Within DD-PBE0 on HSE06 geometries, Al incorporated on the Zr sublattice paired with the O vacancy (AlZr–VO) in monoclinic ZrO$_{2}$ (space group P2$_{1}$/c) (charge +2, spin 1/2, on the O site with 3 Zr at a mean 2.09 Å, about C1 symmetry, nucleus: Zr with 6 O at 2.02 to 2.22 Å, 2.15 Å from the atom with the most spin) is found to have an e²qQ/h (⁹¹Zr) of -67.8 MHz and a N↑ − N↓ in the atom's Voronoi cell of -0.015 electrons.